DFT results

| Compound | Symmetry | System | Functional | Result |
|---|---|---|---|---|
| NiVNb | Amm2, #38 | - | r2SCAN | total magnetic moment per atom 0.00 μB/atom |
| LaMo2Si2C | P4/mmm | - | r2SCAN | density ρ 6.74 g/cm3; decomposition energy (negative if stable) -41 meV/atom; cohesive energy of the solid 5.87 eV/atom; D(E_F) 0.46 per eV per atom |
| Mn7GeN2 | P4/mmm | - | r2SCAN | largest site-resolved magnetic moment 4.07 μB; spontaneous magnetization 0.24 T; absolute spin polarisation at the Fermi level 18 %; energy change from FM to the most stable non-FM ordering -120 meV per magnetic atom |
| MnFe3Al | P21/c | (011) surface | r2SCAN | work function 3.99 eV |